Calculated properties

A (001) film of Ti2TaNb8 (about 12 Å thick (on the ordered crystal's own axes), with Zr for the outermost Nb) was studied in DFT-r2SCAN, where its near-Fermi-level density of states (DOS, window half-width ≈ 0.2 eV) equals 1.368 states/eV per atom.
trigonal Co₃PdNi₂ (P3m1) was studied in r2SCAN+rVV10, where its near-Fermi-level density of states (DOS, window half-width ≈ 0.2 eV) equals 0.916 states/eV per atom, its spin polarization near the Fermi level equals -67.23 % and its maximum spin magnetic moment on a single atom equals 2.058 Bohr magnetons.
orthorhombic TiCoP(010) (Pnma) (7.0 Å thick) was studied in r2SCAN+rVV10, where its near-Fermi-level density of states (DOS, window half-width ≈ 0.2 eV) equals 0.833 states/eV per atom.
The (100) surface of Ti2Co2Cu (P4/mbm) (13.3 Å film) was studied in DFT-HSE06, where its near-Fermi-level density of states (DOS, window half-width ≈ 0.2 eV) equals 0.455 states/eV per atom.
Within DFT-HSE06, orthorhombic Co₂Pt(100) (Pnma) (5.1 Å thick) (remark: doubtful: the cells may be in different spin or electronic states, so their differences needn't come from the stated change) is found to have a near-Fermi-level density of states (DOS, window half-width ≈ 0.2 eV) of 0.325 states/eV per atom, a spin polarization near the Fermi level of -0.35 % and a maximum spin magnetic moment on a single atom of 2.307 Bohr magnetons.
Within r2SCAN+SOC, tetragonal Y₃Ag₂In(110) (P4/mmm) (7.6 Å thick) is found to have a near-Fermi-level density of states (DOS, window half-width ≈ 0.2 eV) of 1.005 states/eV per atom.
A thin film exposing the (100) face of Rh₃Sn₄ (film thickness ~12 Å) was studied in DFT-r2SCAN (remark: doubtful), where its near-Fermi-level density of states (DOS, window half-width ≈ 0.2 eV) equals 0.445 states/eV per atom.
Within rMS-RPBEl, hexagonal VNiGa (P6₃/mmc) is found to have a near-Fermi-level density of states (DOS, window half-width ≈ 0.2 eV) of 0.979 states/eV per atom.
The (001) surface of SrPd4Si2 (P42/mnm) (3.8 Å film) was studied in DFT-r2SCAN (remark: doubtful), where its near-Fermi-level density of states (DOS, window half-width ≈ 0.2 eV) equals 0.646 states/eV per atom.
Within DFT (LDA), a 2D sheet of hexagonal Ni₃GaTe₂ (P6₃/mmc) (4L) is found to have a near-Fermi-level density of states (DOS, window half-width ≈ 0.2 eV) of 0.641 states/eV per atom.
Within DFT (LDA), tetragonal Zr₂InAl(100) (I4̄m2) (4.1 Å thick) is found to have a near-Fermi-level density of states (DOS, window half-width ≈ 0.2 eV) of 0.784 states/eV per atom.
Within DFT-PBEsol, the (100) surface of ZrCoGe (P4/nmm) (3.8 Å film) is found to have a near-Fermi-level density of states (DOS, window half-width ≈ 0.2 eV) of 0.911 states/eV per atom.
The (100) surface of LaPdAuGe2 (P4/nmm) (6.6 Å film) was studied in N12, where its near-Fermi-level density of states (DOS, window half-width ≈ 0.2 eV) equals 0.785 states/eV per atom.
Within WC, tetragonal BaMnRuP₂(100) (I4̄m2) (5.8 Å thick) is found to have a near-Fermi-level density of states (DOS, window half-width ≈ 0.2 eV) of 0.698 states/eV per atom, a spin polarization near the Fermi level of -39.17 % and a maximum spin magnetic moment on a single atom of 3.096 Bohr magnetons.
Within r2SCAN+D3(BJ)-ATM+SOC, hexagonal SrPdP(112̄0) (P6̄m2) (8.2 Å thick) is found to have a near-Fermi-level density of states (DOS, window half-width ≈ 0.2 eV) of 0.647 states/eV per atom.
Within HSEsol, FeNi5 (P4/mmm) is found to have a near-Fermi-level density of states (DOS, window half-width ≈ 0.2 eV) of 0.444 states/eV per atom, a spin polarization near the Fermi level of -53.05 % and a maximum spin magnetic moment on a single atom of 3.168 Bohr magnetons.
Within DFT-PBEsol, hexagonal Au₃Ag₃Al₂ (P6̄2m) is found to have a near-Fermi-level density of states (DOS, window half-width ≈ 0.2 eV) of 0.243 states/eV per atom.
tetragonal Y₃Rh₂In(110) (P4/mmm) (9.5 Å thick) was studied in rev-vdW-DF2 (remark: doubtful), where its near-Fermi-level density of states (DOS, window half-width ≈ 0.2 eV) equals 0.782 states/eV per atom.
tetragonal Mg₄YPt₅(101) (P4/mmm) (9.8 Å thick) was studied in r2SCAN+SOC, where its near-Fermi-level density of states (DOS, window half-width ≈ 0.2 eV) equals 0.339 states/eV per atom.
monoclinic FePdSb₄(010) (P2₁/c) (12.7 Å thick) was studied in DFT-PBEsol, where its near-Fermi-level density of states (DOS, window half-width ≈ 0.2 eV) equals 0.468 states/eV per atom.
Within rev-vdW-DF2, a 2D sheet of monoclinic Hf₄NbS₁₀ (C2/m) (2L) is found to have a near-Fermi-level density of states (DOS, window half-width ≈ 0.2 eV) of 0.326 states/eV per atom.
tetragonal TiRhPtAu (I4̄m2) was studied in vdW-DF3-opt1, where its near-Fermi-level density of states (DOS, window half-width ≈ 0.2 eV) equals 0.526 states/eV per atom and its mean Fermi velocity ⟨v_F⟩ equals 4.192 10⁵ m/s.
trigonal BaOsFeO₆ (P312) was studied in DFT-PBEsol (remark: doubtful), where its near-Fermi-level density of states (DOS, window half-width ≈ 0.2 eV) equals 0.491 states/eV per atom, its Hill shear modulus equals 39.15 GPa, its Hill-averaged Young's modulus equals 104.3 GPa, its elastic stiffness coefficient c11 equals 210.2 GPa, its elastic stiffness coefficient c12 equals 113.8 GPa and its elastic stiffness coefficient c13 equals 62.74 GPa.
Within DFT-HSE06, hexagonal ZrCuAl(101̄0) (P6̄2m) (5.7 Å thick) is found to have a near-Fermi-level density of states (DOS, window half-width ≈ 0.2 eV) of 0.866 states/eV per atom.
Within DFT-r2SCAN, a thin film exposing the (100) face of FePt₂Ni (approximately 9 Å thick, with Ru on the outermost Fe sites) is found to have a near-Fermi-level density of states (DOS, window half-width ≈ 0.2 eV) of 0.840 states/eV per atom, a spin polarization near the Fermi level of -51.80 % and a maximum spin magnetic moment on a single atom of 3.416 Bohr magnetons.
Within vdW-DF, cubic HgTl(110) (Pm3̄m) (10.6 Å thick) (remark: doubtful) is found to have a near-Fermi-level density of states (DOS, window half-width ≈ 0.2 eV) of 0.598 states/eV per atom.
Within DFT-HSE06, a thin film exposing the (010) face of Ni₂GaP (≈8-Å-thick layer with the outermost P substituted by As, indices in the ordered crystal's lattice basis) is found to have a near-Fermi-level density of states (DOS, window half-width ≈ 0.2 eV) of 0.366 states/eV per atom.
Within DFT-PBEsol, hexagonal CaAuSb(101̄0) (P6₃mc) (12.1 Å thick) is found to have a near-Fermi-level density of states (DOS, window half-width ≈ 0.2 eV) of 0.215 states/eV per atom.
Within r2SCAN+D4, a 2D sheet of rhombohedral InBi₂Te₄ (R3̄m) (2L) is found to have a near-Fermi-level density of states (DOS, window half-width ≈ 0.2 eV) of 0.459 states/eV per atom.
Within DFT-PBEsol, tetragonal La₂SbO₂(100) (I4/mmm) (8.0 Å thick) (remark: doubtful) is found to have a near-Fermi-level density of states (DOS, window half-width ≈ 0.2 eV) of 0.253 states/eV per atom.
Within DFT-r2SCAN, a thin film exposing the (100) face of HfMn₂P₂ (≈8-Å-thick layer with the outermost Mn substituted by Re, indices in the ordered crystal's lattice basis) is found to have a near-Fermi-level density of states (DOS, window half-width ≈ 0.2 eV) of 0.658 states/eV per atom.
Within HSEsol+SOC, tetragonal LaRhP (I4₁md) is found to have a near-Fermi-level density of states (DOS, window half-width ≈ 0.2 eV) of 0.408 states/eV per atom.